First-principles data

Mn2SeSO8 [No. 38], -1% biaxial strain parallel to (001) / PBE / total magnetic moment per atom: 0.83 μ_B/atom
hexagonal Laves phase HfFe2, at p = 10 GPa / PBE / total magnetic moment per atom: 0.91 μ_B/atom; vs measured: HfFe2 (MgCu2 type, Fd-3m) at ambient pressure: saturation moment per atom = 0.973 μB
manganese thiophosphate (MnPS3) [No. 12], +1.5% axial strain along [010] at fixed cross-section / rev-vdW-DF2 / total magnetic moment per atom: 0.00 μ_B/atom
Mn2Fe5Co [No. 38] / PBEsol / total magnetic moment per atom: 1.87 μ_B/atom
Hf2CoNi3Si4 [No. 21] / PBE / total magnetic moment per atom: 0.10 μ_B/atom
Sr2ZrRuO6 [No. 87], at p = 1.5 GPa / PBEsol / total magnetic moment per atom: 0.20 μ_B/atom
rutile vanadium(IV) oxide, ↑↓↑↓ spin stacking of (101) planes / r²SCAN / total magnetic moment per atom: 0.00 μ_B/atom
CoZn3O4 [Pm] / r²SCAN / total magnetic moment per atom: 0.00 μ_B/atom
BiCr3F12 [Im-3m] / r²SCAN / total magnetic moment per atom: 0.19 μ_B/atom
VCuCl2F [No. 10] / LDA (remark: not the ground state) / total magnetic moment per atom: 0.60 μ_B/atom
Ni [Fm-3m] / LDA / total magnetic moment per atom: 0.60 μ_B/atom; vs measured: saturation moment per atom = 0.61 μB (fcc)
monoclinic nickel tungsten oxide, under uniaxial strain of +2% in the [100] direction / PBEsol (remark: not the ground state) / total magnetic moment per atom: 0.33 μ_B/atom
lanthanum vanadium trioxide (LaVO3) [No. 221] / TPSS (remark: not the ground state; doubtful) / total magnetic moment per atom: 0.40 μ_B/atom
Cu2NiO2F [No. 164] / r²SCAN / total magnetic moment per atom: 0.17 μ_B/atom
MnFeCoNi [No. 10], -2.25% biaxial strain parallel to (001) / LDA / total magnetic moment per atom: 1.25 μ_B/atom; vs measured: unstrained MnFeCoNi (fcc, Fm-3m): saturation moment per atom = 0.19 μB (as-cast, not at 0 K)
GdRu4Ga8 [No. 139] / PBEsol / total magnetic moment per atom: 0.53 μ_B/atom
Fe3Pt2Ni3 [No. 47], +0.5% biaxial strain parallel to (010) / PBE / total magnetic moment per atom: 1.42 μ_B/atom
Ba2OsInO6 [No. 225] / r²SCAN (remark: not the ground state) / total magnetic moment per atom: 0.30 μ_B/atom
NaLiMn2O4 [No. 25] / PBE / total magnetic moment per atom: 1.00 μ_B/atom
rutile FeF2 [P42/mnm], +2% biaxial strain in the (001) plane, other dimensions held / PBE (remark: doubtful: it relaxed to a cell whose proportions differ from the given one's by over 8%) / total magnetic moment per atom: 0.00 μ_B/atom; vs measured: FeF2 (amorphous): saturation moment per atom = 1.3 μB (film, approximate; saturated at high field, below 21 K, magnetization)
HfTi2TaO8 [No. 44] / WC / total magnetic moment per atom: 0.08 μ_B/atom
FeCoPt [No. 107], same cell size and shape as FeCoNi / PBE / total magnetic moment per atom: 1.46 μ_B/atom
MnP-type FeP [Pnma] / AM05 / total magnetic moment per atom: 0.00 μ_B/atom
manganese selenophosphate (MnPSe3) [No. 5] / SCAN / total magnetic moment per atom: 0.00 μ_B/atom